With PBEsol, we obtain for the gallium(III) nitride (11-20) surface (R-3m, #166) (slab thickness = 4.7 Å) an average nearest-neighbor distance ⟨dNN⟩ of 1.658 Å, a separation of the film's two opposite outermost atomic planes of 3.256 Å and a shortest nearest-neighbor distance of 1.296 Å.
With PBEsol, we obtain for the W2Co2BAs (100) surface (Pmn2_1, #31) (slab thickness = 3.4 Å) an average nearest-neighbor distance ⟨dNN⟩ of 2.160 Å, a separation of the film's two opposite outermost atomic planes of 2.899 Å and a shortest nearest-neighbor distance of 1.928 Å.
With rev-vdW-DF2, we obtain for a sheet of C (R-3m) (2 layers) an average nearest-neighbor distance ⟨dNN⟩ of 1.423 Å, an out-of-plane distance between the outermost atoms of 3.568 Å and a mean spacing of neighbouring layers of 3.568 Å.
With PBE, we obtain for the MnCu (11-20) surface (R-3m, #166) (slab thickness = 7.7 Å) (remark: not the ground state) an average nearest-neighbor distance ⟨dNN⟩ of 2.526 Å, a separation of the film's two opposite outermost atomic planes of 6.789 Å and a shortest nearest-neighbor distance of 2.475 Å.
Calculations on the HfTiN (100) surface (Pmn2_1, #31) (slab thickness = 7.9 Å) with PBE yield an average nearest-neighbor distance ⟨dNN⟩ of 2.064 Å, a separation of the film's two opposite outermost atomic planes of 6.233 Å and a shortest nearest-neighbor distance of 1.937 Å.
Calculations on the CoFe (010) surface (Amm2, #38) (slab thickness = 6.0 Å) with PBE yield an average nearest-neighbor distance ⟨dNN⟩ of 2.414 Å, a separation of the film's two opposite outermost atomic planes of 4.062 Å and a shortest nearest-neighbor distance of 2.380 Å.
With PBE, we obtain for the (010) surface of Sc2GaN3 (Immm) (4.5 Å film) an average nearest-neighbor distance ⟨dNN⟩ of 2.141 Å, a separation of the film's two opposite outermost atomic planes of 2.550 Å and a shortest nearest-neighbor distance of 2.118 Å.
Calculations on the rock-salt calcium telluride (110) surface (slab thickness = 11.1 Å) with PBEsol yield an average nearest-neighbor distance ⟨dNN⟩ of 3.089 Å, a separation of the film's two opposite outermost atomic planes of 9.068 Å and a shortest nearest-neighbor distance of 3.023 Å.
Calculations on the (111) surface of L12 Pd3Fe (Pm-3m) (6.6 Å film) with PBEsol yield an average nearest-neighbor distance ⟨dNN⟩ of 2.646 Å, a separation of the film's two opposite outermost atomic planes of 4.402 Å and a shortest nearest-neighbor distance of 2.613 Å.
With PBEsol, we obtain for a freestanding sheet of Cu4S3O an average nearest-neighbor distance ⟨dNN⟩ of 2.106 Å, an out-of-plane distance between the outermost atoms of 0.877 Å, a lattice constant a of 6.050 Å, a mean O–neighbor distance (4 nearest neighbors) of 2.026 Å and a mean S–neighbor distance (4 nearest neighbors) of 2.240 Å.
Calculations on the (110) surface of Ra (Im-3m) (14.3 Å film) with r2SCAN yield an average nearest-neighbor distance ⟨dNN⟩ of 4.509 Å, a separation of the film's two opposite outermost atomic planes of 11.04 Å and a shortest nearest-neighbor distance of 4.509 Å.
With PBEsol, we obtain for the CdHgS2 (11-20) surface (P3m1, #156) (slab thickness = 8.3 Å) an average nearest-neighbor distance ⟨dNN⟩ of 2.478 Å, a separation of the film's two opposite outermost atomic planes of 6.588 Å and a shortest nearest-neighbor distance of 2.442 Å.
Calculations on the In4GaTe5 (100) surface (C2/m, #12) (slab thickness = 18.6 Å) with PBEsol yield an average nearest-neighbor distance ⟨dNN⟩ of 2.954 Å, a separation of the film's two opposite outermost atomic planes of 17.59 Å and a shortest nearest-neighbor distance of 2.822 Å.
Calculations on the delta1-molybdenum mononitride (11-20) surface (slab thickness = 7.1 Å) with PBEsol yield an average nearest-neighbor distance ⟨dNN⟩ of 2.102 Å, a separation of the film's two opposite outermost atomic planes of 5.559 Å and a shortest nearest-neighbor distance of 2.054 Å.
Calculations on the hexagonal InGaO3 (10-10) surface (P6_3/mmc, #194) (slab thickness = 8.6 Å) with PBEsol yield an average nearest-neighbor distance ⟨dNN⟩ of 1.967 Å, a separation of the film's two opposite outermost atomic planes of 7.842 Å and a shortest nearest-neighbor distance of 1.826 Å.
Calculations on the GeSiO4 (001) surface (P2_1, #4) (slab thickness = 14.1 Å) with r2SCAN yield an average nearest-neighbor distance ⟨dNN⟩ of 1.640 Å, a separation of the film's two opposite outermost atomic planes of 13.46 Å and a shortest nearest-neighbor distance of 1.611 Å.